Task: estimate the r2SCAN+rVV10 result for polar orthorhombic (Pca21) Hf0.5Zr0.5O2 with Sb on 6.25% of the cation sites and compensating vacancies on 1.56% of the O sites (stress-free, one quasi-random Hf15Zr15Sb2O63 cell) (remark: not checked against measurements).
Answer: mean optical permittivity 5.02

Q: What does HSE06 give for cerium-doped tetragonal-phase Hf0.5Zr0.5O2 (P42/nmc), doping level 6.25% of cation sites (stress-free, one quasi-random Hf15Zr15Ce2O64 cell) (remark: not checked against measurements)?
A: The mean optical permittivity is 4.67.

Q: What does LDA give for tetragonal (P42/nmc) ZrO2 with Y on 3.12% of the cation sites, Ga on 3.12% of the cation sites and compensating vacancies on 1.56% of the O sites (stress-free, one quasi-random Zr30YGaO63 cell) (remark: not checked against measurements)?
A: The mean optical permittivity is 5.50.

Q: What does PBEsol give for monoclinic (P21/c) ZrO2 with C on 12.5% of the cation sites (stress-free, one quasi-random Zr28C4O64 cell) (remark: not checked against measurements)?
A: The mean optical permittivity is 4.87.